Simulation summary

Calculations on a Ge–vacancy defect pair (Ge_{Y}–V_{O}) in cubic yttrium sesquioxide (charge 0, spin 1/2, on the Y site with 6 O at a mean 2.28 Å, about C1 symmetry, nucleus: O with 1 Ge at 1.92 Å and 3 Y at 2.31 to 2.44 Å, 1.92 Å from the atom with the most spin) with r2SCAN on HSE06 geometries (remark: this charge is never the stable one) yield an oxygen-17 quadrupole coupling constant (QCC) of -3.08 MHz and an integrated spin magnetization in the atom's Voronoi volume of 0.043 electrons.
Calculations on a Zn substitutional on Hf (Zn_{Hf}) in hafnium(IV) silicate (HfSiO₄) in #141 (charge -1, spin 1/2, about Cs symmetry, nucleus: O with 1 Si at 1.63 Å and 2 Hf at 2.12 to 2.30 Å, 2.64 Å from the atom with the most spin, mean of 2 alike) with r2SCAN on HSE06 geometries (remark: this charge is never the stable one) yield an oxygen-17 quadrupole coupling constant (QCC) of -2.41 MHz and an integrated spin magnetization in the atom's Voronoi volume of 0.052 electrons.
With r2SCAN on HSE06 geometries, we obtain for Ga on Si's site next to interstitial Li in α-quartz SiO2 in P3221 (charge -1, spin 1/2, about C1 symmetry, nucleus: O with 2 Si at 1.60 to 1.61 Å, 3.35 Å from the atom with the most spin) (remark: this charge is never the stable one) an oxygen-17 quadrupole coupling constant (QCC) of -5.40 MHz and an integrated spin magnetization in the atom's Voronoi volume of 0.048 electrons.
With r2SCAN on HSE06 geometries, we obtain for Ga on Al's site next to La on Al's site in α-Al2O3 in R-3c (charge +2, spin 1, about C1 symmetry, nucleus: O with 3 Al at 1.87 to 1.99 Å, with the most spin) an oxygen-17 quadrupole coupling constant (QCC) of -8.36 MHz and an integrated spin magnetization in the atom's Voronoi volume of 0.537 electrons.
Calculations on a C–Y defect pair (C_{O}–Y_{Hf}) in monoclinic hafnium(IV) oxide (charge 0, spin 1/2, on the O site with 3 Hf at a mean 2.08 Å, about C1 symmetry, nucleus: O with 3 Hf at 2.04 to 2.13 Å, 2.71 Å from the atom with the most spin) with PBEsol on HSE06 geometries (remark: the sign means little, as η is near 1) yield an oxygen-17 quadrupole coupling constant (QCC) of -0.56 MHz.
With r2SCAN on HSE06 geometries, we obtain for a Si–H defect pair (Si_{Hf}–Hᵢ) in hafnium zirconate (HfZrO₄) in #7 (polar orthorhombic phase, Hf and Zr in alternate (001) planes, charge 0, spin 1/2, about C1 symmetry, nucleus: O with 1 Si at 1.66 Å and 2 Zr at 2.10 to 2.28 Å, 1.66 Å from the atom with the most spin) (remark: this charge is never the stable one) an oxygen-17 quadrupole coupling constant (QCC) of -3.28 MHz and an integrated spin magnetization in the atom's Voronoi volume of 0.052 electrons.
Calculations on a Fe–Zn defect pair (Fe_{Ga}–Zn_{Ga}) in beta-gallium sesquioxide in #12 (charge -1, spin 5/2, on the Ga site with 4 O at a mean 1.84 Å and the Ga site with 6 O at a mean 2.00 Å, about C1 symmetry, nucleus: O with 3 Ga at 1.86 to 2.08 Å and 1 Fe at 2.07 Å, 2.07 Å from the atom with the most spin) with r2SCAN on HSE06 geometries yield an oxygen-17 quadrupole coupling constant (QCC) of -2.72 MHz and an integrated spin magnetization in the atom's Voronoi volume of 0.089 electrons.
With r2SCAN on HSE06 geometries, we obtain for a Ga–vacancy defect pair (Ga_{Ti}–V_{O}) in rutile (titanium(IV) oxide) (charge +2, spin 1/2, about C1 symmetry, nucleus: O with 2 Ti at 1.91 to 2.00 Å and 1 Ga at 1.96 Å, 2.67 Å from the atom with the most spin) an oxygen-17 quadrupole coupling constant (QCC) of -3.02 MHz and an integrated spin magnetization in the atom's Voronoi volume of 0.030 electrons.